ordered Mg₀.₇₅Zn₀.₂₅O (Amm2, #38) was studied in rigid-ion Morse (force field), where its atomic volume equals 12 Å^3/atom.

Si₇C (Cm, #8) was studied in GFN1-xTB (tight binding), where its atomic volume equals 20 Å^3/atom.

YSc₂AlN₄ (P2/m, #10) was studied in DFT-PBE, where its atomic volume equals 12 Å^3/atom.

TiSiC₂ (P3m1, #156) was studied in PET-OMAD-S+D3(BJ) (machine-learned potential), where its atomic volume equals 11 Å^3/atom.